Calculated properties

According to ωB97M-V/SMD//B3LYP-D4 with 12 explicit outer waters plus a DLPNO-CCSD(T) correction found without them, the aqueous equilibrium [WO3(OH)]⁻ + Cl⁻ + H2O + H⁺ ⇌ [WO2Cl(OH)2(H2O)]⁻ (remark: not checked against measurements, and ωB97M-V/SMD's mean absolute error on binding constants is 1.8 log units) has a logarithm of the equilibrium constant (log_10 K) at 25 °C of 0.8.

According to LC-ωPBE-D3(BJ)/SMD//B3LYP-D4 with no outer waters, the ligand exchange [Ti(OH)4(H2O)2] + C5H9NO2 → [Ti(C5H8NO2)(OH)3(H2O)] + 2 H2O in water (ligand, in any protonation state: L-prolinate) (remark: not checked against measurements, and ωB97M-V/SMD's mean absolute error on binding constants is 8.1 log units) has a logarithm of the equilibrium constant (log_10 K) at 25 °C of 8.2.

At the ωB97M-V/SMD//B3LYP-D4 with 12 explicit outer waters level, [SiO2(OH)2]²⁻(aq) + C4H6O6(aq) ⇌ [Si(C4H3O6)(OH)3]²⁻(aq) + H2O (ligand, in any protonation state: L-tartrate) (remark: not checked against measurements, and ωB97M-V/SMD's mean absolute error on binding constants is 1.8 log units) shows a logarithm of the equilibrium constant (log_10 K) at 25 °C of 18.5 and a standard Gibbs energy of reaction (ΔrG°) at 25 °C of -105.5 kJ mol⁻¹.

At the ωB97M-V/SMD//B3LYP-D4 with 12 explicit outer waters plus a DLPNO-CCSD(T) correction found without them level, the reaction of [MoO2Cl(OH)(H2O)2] with H⁺ and Cl⁻ in water to give [MoO2Cl2(H2O)2] and H2O (remark: not checked against measurements, and ωB97M-V/SMD's mean absolute error on binding constants is 1.8 log units) shows a logarithm of the equilibrium constant (log_10 K) at 25 °C of -3.2.

According to r2SCAN-D4/SMD//B3LYP-D4 with 12 explicit outer waters, the aqueous equilibrium [TiO(H2O)5]²⁺ + HSO4⁻ + H⁺ ⇌ [Ti(SO4)(H2O)5]²⁺ + H2O (ligand, in any protonation state: sulfate) (remark: not checked against measurements, and ωB97M-V/SMD's mean absolute error on binding constants is 1.8 log units; a species may have a lower form) has a logarithm of the equilibrium constant (log_10 K) at 25 °C of -2.9.

According to PBE0-D3(BJ)/SMD//B3LYP-D4 with 12 explicit outer waters, [Sb(OH)3](aq) + C2H8O7P2 ⇌ [Sb(C2H6O7P2)(OH)(H2O)2](aq) (ligand, in any protonation state: 1-hydroxyethane-1,1-diphosphonate) (remark: not checked against measurements, and ωB97M-V/SMD's mean absolute error on binding constants is 1.8 log units) has a logarithm of the equilibrium constant (log_10 K) at 25 °C of 3.9.

According to ωB97M-V/SMD//B3LYP-D4 with 12 explicit outer waters, complex formation in water (C4H6O6 + [Hf(OH)6]²⁻ → [Hf(C4H3O6)(OH)3(H2O)]²⁻ + 2 H2O) (ligand, in any protonation state: L-tartrate) (remark: not checked against measurements, and ωB97M-V/SMD's mean absolute error on binding constants is 1.8 log units; a structure keeps a stray imaginary mode) has a logarithm of the equilibrium constant (log_10 K) at 25 °C of 16.6 and a standard Gibbs energy of reaction (ΔrG°) at 25 °C of -94.9 kJ mol⁻¹.

At the LC-ωPBE-D3(BJ)/SMD//B3LYP-D4 with no outer waters level, the aqueous equilibrium [Sn(OH)6]²⁻ + H3PO4 ⇌ [Sn(HPO4)(OH)4(H2O)]²⁻ + H2O (ligand, in any protonation state: phosphate) (remark: not checked against measurements, and ωB97M-V/SMD's mean absolute error on binding constants is 8.1 log units) shows a logarithm of the equilibrium constant (log_10 K) at 25 °C of 18.6.

According to ωB97M-V/SMD//B3LYP-D4 with 12 explicit outer waters, the aqueous equilibrium [MoO3(OH)]⁻ + C3H6O3 ⇌ [MoO2(C3H4O3)(OH)(H2O)]⁻ (ligand, in any protonation state: L-lactate) (remark: not checked against measurements, and ωB97M-V/SMD's mean absolute error on binding constants is 1.8 log units) has a logarithm of the equilibrium constant (log_10 K) at 25 °C of 3.1 and a standard Gibbs energy of reaction (ΔrG°) at 25 °C of -17.8 kJ mol⁻¹.

At the ωB97M-V/SMD//B3LYP-D4 with 12 explicit outer waters plus a DLPNO-CCSD(T) correction found without them level, complex formation in water (H3PO4 + [Ge(OH)6]²⁻ → [Ge(HPO4)(OH)4]²⁻ + 2 H2O) (ligand, in any protonation state: phosphate) (remark: not checked against measurements, and ωB97M-V/SMD's mean absolute error on binding constants is 1.8 log units) shows a logarithm of the equilibrium constant (log_10 K) at 25 °C of 12.9.

At the ωB97M-V/C-PCM//B3LYP-D4 with no outer waters level, [WO2F2(OH)2]²⁻(aq) + HF(aq) ⇌ [WO2F3(OH)]²⁻(aq) + H2O (remark: not checked against measurements, and ωB97M-V/SMD's mean absolute error on binding constants is 8.1 log units) shows a logarithm of the equilibrium constant (log_10 K) at 25 °C of 9.5.

At the ωB97M-V/SMD//B3LYP-D4 with no outer waters level, the aqueous equilibrium [SiO(OH)3]⁻ + C6H5NO2 ⇌ [Si(C6H4NO2)(OH)4]⁻ (ligand, in any protonation state: picolinate) (remark: not checked against measurements, and ωB97M-V/SMD's mean absolute error on binding constants is 8.1 log units) shows a logarithm of the equilibrium constant (log_10 K) at 25 °C of -1.8 and a standard Gibbs energy of reaction (ΔrG°) at 25 °C of 10.5 kJ mol⁻¹.

According to ωB97M-V/SMD//B3LYP-D4 with no outer waters, the reaction of [Zr(C2O4)(OH)2(H2O)3] with C2H2O4 in water to give [Zr(C2O4)2(H2O)4] and H2O (ligand, in any protonation state: oxalate) (remark: not checked against measurements, and ωB97M-V/SMD's mean absolute error on binding constants is 8.1 log units) has a logarithm of the equilibrium constant (log_10 K) at 25 °C of 10.4 and a standard Gibbs energy of reaction (ΔrG°) at 25 °C of -59.5 kJ mol⁻¹.

According to ωB97M-V/SMD//B3LYP-D4 with no outer waters, the ligand exchange [Ti(OH)4(H2O)2] + C2H5NO2 → [Ti(C2H4NO2)(OH)3(H2O)] + 2 H2O in water (ligand, in any protonation state: glycinate) (remark: not checked against measurements, and ωB97M-V/SMD's mean absolute error on binding constants is 8.1 log units) has a logarithm of the equilibrium constant (log_10 K) at 25 °C of 8.9 and a standard Gibbs energy of reaction (ΔrG°) at 25 °C of -50.7 kJ mol⁻¹.

At the ωB97M-V/SMD//B3LYP-D4 with 12 explicit outer waters plus a DLPNO-CCSD(T) correction found without them level, the aqueous equilibrium [Hf(OH)6]²⁻ + C2H5NO2 ⇌ [Hf(C2H4NO2)(OH)5]²⁻ + H2O (ligand, in any protonation state: glycinate) (remark: not checked against measurements, and ωB97M-V/SMD's mean absolute error on binding constants is 1.8 log units; a structure keeps a stray imaginary mode) shows a logarithm of the equilibrium constant (log_10 K) at 25 °C of 3.8.

At the ωB97M-V/C-PCM//B3LYP-D4 with no outer waters level, the aqueous equilibrium [B(OH)3] + C2H4O2 ⇌ [B(C2H3O2)(OH)2] + H2O (ligand, in any protonation state: acetate) (remark: not checked against measurements, and ωB97M-V/SMD's mean absolute error on binding constants is 8.1 log units) shows a logarithm of the equilibrium constant (log_10 K) at 25 °C of -5.0.

According to DLPNO-CCSD(T)/CBS//B3LYP-D4 plus ωB97M-V/SMD solvation with no outer waters, the ligand exchange [Ge(C2H4NO2)(OH)3(H2O)] + C2H5NO2 → [Ge(C2H4NO2)2(OH)2] + 2 H2O in water (ligand, in any protonation state: glycinate) (remark: not checked against measurements, and ωB97M-V/SMD's mean absolute error on binding constants is 8.1 log units) has a logarithm of the equilibrium constant (log_10 K) at 25 °C of 8.3.

According to ωB97M-V/SMD//B3LYP-D4 with 12 explicit outer waters plus a DLPNO-CCSD(T) correction found without them, the ligand exchange [TaO(OH)3(H2O)2] + C3H4O4 → [Ta(C3H2O4)(OH)3(H2O)] + 2 H2O in water (ligand, in any protonation state: malonate) (remark: not checked against measurements, and ωB97M-V/SMD's mean absolute error on binding constants is 1.8 log units) has a logarithm of the equilibrium constant (log_10 K) at 25 °C of 1.4.

According to r2SCAN-D4/SMD//B3LYP-D4 with 12 explicit outer waters, the aqueous equilibrium [WO4]²⁻ + C3H4O4 ⇌ [WO2(C3H2O4)(OH)2]²⁻ (ligand, in any protonation state: malonate) (remark: not checked against measurements, and ωB97M-V/SMD's mean absolute error on binding constants is 1.8 log units) has a logarithm of the equilibrium constant (log_10 K) at 25 °C of 6.2.

At the PBE0-D3(BJ)/SMD//B3LYP-D4 with no outer waters and a literature proton hydration energy level, the reaction [TiOCl2(OH)2]²⁻ + Cl⁻ + H⁺ ⇌ [TiOCl3(OH)]²⁻ + H2O in aqueous solution (remark: not checked against measurements, and ωB97M-V/SMD's mean absolute error on binding constants is 8.1 log units) shows a logarithm of the equilibrium constant (log_10 K) at 25 °C of 11.9.

At the DLPNO-CCSD(T)/CBS//B3LYP-D4 plus ωB97M-V/SMD solvation with no outer waters and a literature proton hydration energy level, the reaction [VO2(OH)2]⁻ + Cl⁻ + H⁺ ⇌ [VO2Cl(OH)]⁻ + H2O in aqueous solution (remark: not checked against measurements, and ωB97M-V/SMD's mean absolute error on binding constants is 8.1 log units; a large T1 diagnostic) shows a logarithm of the equilibrium constant (log_10 K) at 25 °C of 11.9.

At the ωB97M-V/SMD//B3LYP-D4 with 12 explicit outer waters level, the aqueous complexation of [Hf(OH)2(H2O)6]²⁺ by C3H4O4 yielding [Hf(C3H2O4)(H2O)6]²⁺ + 2 H2O (ligand, in any protonation state: malonate) (remark: not checked against measurements, and ωB97M-V/SMD's mean absolute error on binding constants is 1.8 log units) shows a logarithm of the equilibrium constant (log_10 K) at 25 °C of 10.8 and a standard Gibbs energy of reaction (ΔrG°) at 25 °C of -61.7 kJ mol⁻¹.

At the PBE0-D3(BJ)/SMD//B3LYP-D4 with no outer waters level, the uptake of dissolved C2H4O2 by the aqueous [VO2(H2O)4]⁺ cation to form [VO2(C2H4O2)(H2O)3]⁺ with loss of one H2O (ligand, in any protonation state: acetate) (remark: not checked against measurements, and ωB97M-V/SMD's mean absolute error on binding constants is 8.1 log units) shows a logarithm of the equilibrium constant (log_10 K) at 25 °C of 0.1.

At the PBE0-D3(BJ)/SMD//B3LYP-D4 with 12 explicit outer waters level, the aqueous equilibrium [Sn(OH)4(H2O)2] + C3H4O4 ⇌ [Sn(C3H2O4)(OH)2(H2O)2] + 2 H2O (ligand, in any protonation state: malonate) (remark: not checked against measurements, and ωB97M-V/SMD's mean absolute error on binding constants is 1.8 log units) shows a logarithm of the equilibrium constant (log_10 K) at 25 °C of 6.8.

At the r2SCAN-D4/SMD//B3LYP-D4 with 12 explicit outer waters level, the aqueous equilibrium [TeO(OH)5]⁻ + C6H8O7 ⇌ [Te(C6H5O7)(OH)4]⁻ + 2 H2O (ligand, in any protonation state: citrate) (remark: not checked against measurements, and ωB97M-V/SMD's mean absolute error on binding constants is 1.8 log units) shows a logarithm of the equilibrium constant (log_10 K) at 25 °C of 1.6.

At the ωB97M-V/SMD//B3LYP-D4 with no outer waters level, the reaction of [WO2F2(H2O)2] with HF in water to give [WOF3(OH)(H2O)] and H2O (remark: not checked against measurements, and ωB97M-V/SMD's mean absolute error on binding constants is 8.1 log units) shows a logarithm of the equilibrium constant (log_10 K) at 25 °C of 3.5 and a standard Gibbs energy of reaction (ΔrG°) at 25 °C of -20.1 kJ mol⁻¹.

At the PBE0-D3(BJ)/SMD//B3LYP-D4 with no outer waters level, the reaction of [WF4(OH)(H2O)] with HF in water to give [WF5(H2O)] and H2O (remark: not checked against measurements, and ωB97M-V/SMD's mean absolute error on binding constants is 8.1 log units) shows a logarithm of the equilibrium constant (log_10 K) at 25 °C of 1.4.

According to ωB97M-V/SMD//B3LYP-D4 with 12 explicit outer waters plus a DLPNO-CCSD(T) correction found without them, the aqueous equilibrium [VOF(OH)2] + HF + H2O ⇌ [VOF2(OH)(H2O)2] (remark: not checked against measurements, and ωB97M-V/SMD's mean absolute error on binding constants is 1.8 log units; a large T1 diagnostic; a species often fell apart among outer waters; a species may have a lower form) has a logarithm of the equilibrium constant (log_10 K) at 25 °C of 2.5.

According to LC-ωPBE-D3(BJ)/SMD//B3LYP-D4 with no outer waters and a literature proton hydration energy, ligand substitution in aqueous medium ([TaO(OH)3(H2O)2] + H⁺ + H2NSO3⁻ ⇄ [Ta(H2NSO3)(OH)4(H2O)] + H2O) (ligand, in any protonation state: sulfamate) (remark: not checked against measurements, and ωB97M-V/SMD's mean absolute error on binding constants is 8.1 log units) has a logarithm of the equilibrium constant (log_10 K) at 25 °C of 5.7.

At the r2SCAN-D4/SMD//B3LYP-D4 with 12 explicit outer waters level, the reaction of [MoO2(OH)2(H2O)] with C3H4O4 in water to give [MoO2(C3H3O4)(OH)(H2O)] and H2O (ligand, in any protonation state: malonate) (remark: not checked against measurements, and ωB97M-V/SMD's mean absolute error on binding constants is 1.8 log units) shows a logarithm of the equilibrium constant (log_10 K) at 25 °C of 2.5.

According to ωB97M-V/SMD//B3LYP-D4 with 12 explicit outer waters plus a DLPNO-CCSD(T) correction found without them, the ligand exchange [WO2(OH)2(H2O)2] + C2H6O2 → [WO2(C2H5O2)(OH)(H2O)] + 2 H2O in water (ligand, in any protonation state: ethylene glycol) (remark: not checked against measurements, and ωB97M-V/SMD's mean absolute error on binding constants is 1.8 log units) has a logarithm of the equilibrium constant (log_10 K) at 25 °C of 6.0.

At the ωB97M-V/SMD//B3LYP-D4 with 12 explicit outer waters level, the reaction of [SbF2(OH)(H2O)2] with HF in water to give [SbF3(H2O)2] and H2O (remark: not checked against measurements, and ωB97M-V/SMD's mean absolute error on binding constants is 1.8 log units; a structure keeps a stray imaginary mode) shows a logarithm of the equilibrium constant (log_10 K) at 25 °C of 3.7 and a standard Gibbs energy of reaction (ΔrG°) at 25 °C of -21.0 kJ mol⁻¹.